Computed values

Calculations on a free-standing 1.83 nm thick (112) film of Al3Ti (I4/mmm) (D022 structure, 8 atomic layers) with RPBE on rescaled r2SCAN geometries (remark: this method missed its lab check on elements' work functions) yield a work function of 4.01 eV. Calculations on a Ga atom (bonded to 4 O; 3.54 Å from the defect) at an O vacancy (charge +2; the missing O was bonded to 2 In and 1 Ga; nearest metals Ga at 2.1 Å, In at 2.5 Å, In at 2.7 Å, In at 3.1 Å and In at 3.2 Å) in amorphous In-Ga oxide (In:Ga = 3:1) with DFT (r2SCAN) (remark: not checked against measurements; a learned potential made the glass; without the cell's charged background, about 0.2 eV higher per unit of positive charge; with the core hole its sign may differ) yield an initial-state Ga 1s binding-energy shift (relative to its element's mean in the defect-free film) of 0.01 eV and an initial-state Ga 1s binding-energy shift (relative to the same atom without the defect) of 0.08 eV. Calculations on a Ga atom (neighbours O at 1.82, 1.88 and 1.92 Å; H at 1.54 Å; nearest metal Ga at 3.15 Å; 1.54 Å from the defect) at an O vacancy holding one H (charge -1; as H on metal; the missing O was bonded to 3 Ga; nearest metals Ga at 1.7 Å, Ga at 1.9 Å, Ga at 2.1 Å, Ga at 3.1 Å and Ga at 3.3 Å) in amorphous-phase Ga2O3 with LAK on r2SCAN geometries (remark: such values missed their lab check; a learned potential made the glass; metals trap two of the electrons; includes a lasting rearrangement of the glass) yield a quadrupole coupling C_Q of ⁷¹Ga of -26.3 MHz and a field-gradient asymmetry η of 0.61. With DFT (r2SCAN), we obtain for an O atom (of a hydroxyl; neighbours Ga at 1.91 Å (which has 5 O), Ga at 2.07 Å (5 O), In at 2.31 Å (6 O); H at 1.003 Å; 1.0 Å from the defect) at interstitial H (charge +1; as a hydroxyl; nearest metals Ga at 2.3 Å, Ga at 2.5 Å, Ga at 2.6 Å, In at 2.8 Å and In at 2.9 Å) in amorphous In-Ga oxide (In:Ga = 1:2) (remark: such values missed their lab check; a learned potential made the glass; the sign means little, as η is near 1) a quadrupole coupling C_Q of ¹⁷O of -4.54 MHz and a field-gradient asymmetry η of 0.95. With RPBE on r2SCAN+rVV10 geometries, we obtain for Mn single atom + V_S(top) in free-standing 1T-SnS2 monolayer (remark: not checked against measurements; may not be converged; assumes that the spin changes freely; a lower state that displaces an atom of the sheet isn't counted) a barrier to pass through the sheet from its deepest site of 1.65 eV. With hybrid DFT (HSE06), we obtain for a complex of substitutional Y on the Al site and substitutional Ga on the Al site in α-alumina (in its lowest form at each charge) (remark: not checked against measurements) a change in formation energy at a hydrostatic volume change of -1.5% (charge 0) of 395 meV, a change in formation energy at a hydrostatic volume change of +1.5% (charge 0) of -386 meV, a change in formation energy at -2% biaxial strain in the (001) plane (charge 0) of 1061 meV, a change in formation energy at +2% biaxial strain in the (001) plane (charge 0) of -998 meV, a change in formation energy at -1% strain under uniaxial stress along [100] in the most favourable orientation (charge 0) of 180 meV and a change in formation energy at +1% strain under uniaxial stress along [100] in the most favourable orientation (charge 0) of -181 meV. With transition-state theory on HSE06-D3(BJ)//r2SCAN+rVV10, we obtain for the reaction O-W(NtBu)2(NMe2)* + H2O → O-W(NtBu)(NHtBu)(NMe2)(OH)* (addition across a double bond; following O-H* + W(NtBu)2(NMe2)2 → O-W(NtBu)2(NMe2)* + HNMe2; the grafted W is bonded to one O of the surface) on low-cristobalite SiO2(101) carrying 4.9 single (Q³) SiOH groups per 100 Å² (1.63 nm² cell) (remark: not checked against measurements) a log10 of the rate of crossing the barrier in s⁻¹ (from the gas at 1 Torr, per free site, 100 °C) of 3.1, a log10 of the rate of crossing the barrier in s⁻¹ (from the gas at 1 Torr, per free site, 200 °C) of 2.8, a log10 of the rate of crossing the barrier in s⁻¹ (from the gas at 1 Torr, per free site, 300 °C) of 2.6, a log10 of the rate of crossing the barrier in s⁻¹ (from the gas at 1 Torr, per free site, 400 °C) of 2.5, a log10 of the rate constant of crossing the barrier in s⁻¹ (from the adsorbed state, 100 °C) of 4.8 and a log10 of the rate constant of crossing the barrier in s⁻¹ (from the adsorbed state, 200 °C) of 6.4. With DFT (r2SCAN), we obtain for cleavage along the (0001) plane of GeTe (germanium telluride) (R3m, rhombohedral) (polar rhombohedral structure, cut between atomic planes 2.24 Å apart, with Ge outermost on one side and Te on the other) a rigid separation energy (at a rigid opening of 0.15 Å) of 0.011 J/m², a rigid separation energy (at a rigid opening of 0.3 Å) of 0.036 J/m², a rigid separation energy (at a rigid opening of 0.45 Å) of 0.069 J/m², a rigid separation energy (at a rigid opening of 0.6 Å) of 0.107 J/m², a rigid separation energy (at a rigid opening of 0.66 Å) of 0.122 J/m² and a rigid separation energy (at a rigid opening of 0.8 Å) of 0.159 J/m². With HSE06-D3(BJ)//r2SCAN+rVV10 with a ωB97M-V cluster correction, we obtain for the etch step (*Si)2(*SiH)Si• + IF5(g) → (*Si)2(*SiH)SiF + IF4(g) (the dangling bond taking F from IF5) on (100) silicon with a 2×1 dimer reconstruction and every dimer atom singly H-terminated (1.18 nm² cell) (remark: r2SCAN+rVV10 missed its lab check on barriers; semilocal DFT tends to lower or remove radicals' barriers) an activation barrier (from the adsorbed state) of 0.41 eV and a transition-state energy (relative to the separated reactants) of 0.05 eV. With ωB97M-V with measured sublimation enthalpies and rev-vdW-DF2's formation energy of the solid, we obtain for the reaction Ni(iPr-amd)2(g) + 1/2 [Al(N(CH3)2)3]2(g) → NiAl(s) + 2 CH3CH(CH3)NC(CH3)NC(CH3)CH3(g) + 3/2 HN(CH3)2(g) + 3/2 CH3NCH2(g) + H2(g) (iPr-amd: N,N'-diisopropylacetamidinate) (remark: this method missed its lab check) a reaction enthalpy at 298 K of 2.97 eV. Calculations on gaseous MoF4(NH2) (name: amidotetrafluoromolybdenum) with G0W0@ωB97X-D3(BJ)//ωB97X-D3(BJ) (remark: not checked against measurements) yield a binding energy of occupied level 1 (counted from the highest, with levels of like energy grouped) of 9.9 eV, a binding energy of occupied level 2 (counted from the highest, with levels of like energy grouped) of 12.1 eV, a binding energy of occupied level 3 (counted from the highest, with levels of like energy grouped) of 14.2 eV, a binding energy of occupied level 4 (counted from the highest, with levels of like energy grouped) of 14.6 eV, a binding energy of occupied level 5 (counted from the highest, with levels of like energy grouped) of 15.1 eV and a binding energy of occupied level 6 (counted from the highest, with levels of like energy grouped) of 15.4 eV. With hybrid DFT (HSE06), we obtain for a complex of a H interstitial defect and a Si antisite on the C site in 4H-silicon carbide (on the quasi-cubic site of C, net spin 1 μB at charge 0 and 0 μB at charge -1, in a metastable form at charge 0) (remark: one charge is never the lowest (negative U); such energies were too low in their lab check) a vertical emission energy if radiative (electron capture at charge 0) of 1.31 eV, a vertical photoionization energy (electron release from charge -1) of 1.97 eV, a vertical emission energy if radiative (hole capture at charge -1) of 1.17 eV and a vertical photoionization energy (hole release from charge 0) of 1.83 eV. With DFT (r2SCAN), we obtain for vacancy-mediated Fe diffusion in Ti (titanium) (P63/mmc, hexagonal) (on Ti's site, paired with a vacancy of Ti) (remark: not checked against measurements; a lower path may be missing) a migration barrier (within the (001) plane) of 0.85 eV and a top of the highest hop in which the guest moves (above the lowest guest-vacancy pair) of 0.85 eV. Calculations on cubic In2O3 (Ia-3) doped with 1.9×10²¹ cm⁻³ P (6.25% of the In sites) (periodic array of neutral dopants, site beside 6 O, at the undoped r2SCAN lattice, site symmetry 2, no spin-orbit coupling) with DFT (r2SCAN) (remark: not checked against measurements; the host is distorted throughout the cell) yield a shift of the valence band edge on doping (aligned at the host's cores) of -0.181 eV, a spectral weight kept by the valence band edge of 51 %, a share of the valence band edge on P of 0.1 %, a shift of the conduction band edge on doping (aligned at the host's cores) of -0.247 eV, a spectral weight kept by the conduction band edge of 84 % and a share of the conduction band edge on P of 1.1 %. Calculations on the pre-reaction complex of the gas-phase ligand exchange WH2Cl4 + BH3 → WH3Cl3 + BH2Cl (singlet) with ωB97X-D3(BJ) yield an entropy at 298 K and 1 bar relative to the separated reactants of -154.5 J/(mol K), a W-B distance (additional bond between the two reactants) of 2.39 Å, a W-B Mayer bond order (additional bond between the two reactants) of 0.50, a H-B distance (additional bond between the two reactants) of 1.39 Å, a H-B Mayer bond order (additional bond between the two reactants) of 0.36 and a total Hirshfeld charge on the first reactant's atoms of 0.14 e. Calculations on Na on Al's site in wurtzite AlN (P63mc) (charge +1, spin 3/2, about C3v symmetry) with hybrid DFT (HSE06) yield a net spin on all the Al atoms of -0.01 electrons, a net spin on all the N atoms of 2.93 electrons and a net spin on all the Na atoms of 0.08 electrons. Calculations on an O atom (neighbours Ga at 1.87 Å (which has 4 O), Ga at 1.89 Å (4 O), Ga at 1.92 Å (5 O)) in amorphous oxide of Ga and Zn in the atomic ratio 2:1 (defect-free, quenched sample 6, 1 eV broadening, energy scale calibrated to ZnO's measured peak) with r2SCAN with half a core hole (remark: not checked against measurements; a learned potential made the glass) yield a peak cross-section of the O K-edge absorption (1st of 3 peaks) of 1.27 Mb, a peak cross-section of the O K-edge absorption (2nd of 3 peaks) of 0.97 Mb and a peak cross-section of the O K-edge absorption (3rd of 3 peaks) of 0.44 Mb. Calculations on the initial intermediate in aqueous-phase Si–O bond breaking by HF2⁻ in the Si(OSiH3)F2–OSiH3 cluster model of SiO2 (no further explicit waters, etchant at 1 mol/L, associative path; at this point: adduct) with B3LYP-D4/C-PCM yield a Si-O distance (bond to the leaving group) of 1.647 Å. With r2SCAN ΔSCF on r2SCAN+rVV10 geometries, we obtain for an O atom (bonded to W) of intact adsorbed WOCl4 on Ir(111), with a quarter layer of O in fcc hollows (2×2) (coverage 0.98 per nm²) (remark: not checked against measurements; partly dissociated, with a bond stretched by over 18%; at best metastable, as a reacted form is lower; a bond of the surface opens) a core-level O 1s binding-energy shift (relative to O bonded to W in gaseous WOCl4, after adding the adsorbate-free surface's work function) of -3.32 eV, an initial-state part of the O 1s shift (relative to O bonded to W in gaseous WOCl4, after adding the adsorbate-free surface's work function) of -1.28 eV and a final-state (screening) part of the O 1s shift (relative to O bonded to W in gaseous WOCl4, after adding the adsorbate-free surface's work function) of -2.04 eV. Calculations on the Cl_O defect in a-In-Ga-O (In/Ga = 1/5) (mean over sites) with HSE06 (relaxed in HSE06) (remark: a learned potential made the glass; not checked against measurements; the sites that gave a value needn't be typical) yield a reaction energy of filling the O vacancy (negative if favourable) (from ½Cl2, charge +2 when empty and +1 when filled, Fermi level at the conduction band minimum) of -2.20 eV. With DD-PBE0 on HSE06 geometries, we obtain for Zn on B's site in BN (F-43m) (charge +1, spin 1, about C3v symmetry, nucleus: N with 3 B at 1.52 to 1.54 Å and 1 Zn at 1.83 Å, with the most spin, mean of 3 alike) an isotropic ¹⁴N hyperfine coupling a of 5.60 MHz, an axial ¹⁴N hyperfine coupling b (A∥ = a + 2b) of 8.06 MHz, a quadrupole coupling eQVzz/h of ¹⁴N of 1.06 MHz and a net spin on the atom (in its Voronoi cell) of 0.294 electrons. With LAK on r2SCAN geometries, we obtain for an O atom (bonded to 3 In; 2.67 Å from the defect) at an O vacancy (charge 0; the missing O was bonded to 3 In; nearest metals In at 1.9 Å, In at 2.0 Å, In at 2.3 Å, In at 2.5 Å and In at 3.4 Å) in amorphous-phase In2O3 (remark: such values missed their lab check; a learned potential made the glass; it may ionize in a larger cell; includes a lasting rearrangement of the glass) a quadrupole coupling C_Q of ¹⁷O of 5.32 MHz. Calculations on the reaction CF2O* → CF2* + O* on Pt(111) with r2SCAN+rVV10//rev-vdW-DF2 (remark: the same calculation in rev-vdW-DF2 missed its lab check) yield an activation barrier from the adsorbed reactant of 1.25 eV and an energy of the transition state relative to the gas-phase reactant of 0.94 eV. Calculations on a Zn atom (bonded to 4 O; 3.61 Å from the defect) at an O vacancy with one H 3.5 Å away (charge -1; as H on metal; the missing O was bonded to 1 In and 3 Zn; the metals nearest to the vacant site are In at 1.6 Å, In at 1.8 Å, Zn at 2.0 Å, Zn at 3.6 Å and In at 3.9 Å) in non-crystalline InGaZnO4 formed by cooling at 270 kelvin per picosecond with HSE06 on r2SCAN geometries (remark: such values missed their lab check; a learned potential made the glass; metals trap two of the electrons, and in HSE06 such forms are almost never as stable as charge +1; includes a lasting rearrangement of the glass) yield a quadrupole coupling C_Q of ⁶⁷Zn of 42.5 MHz.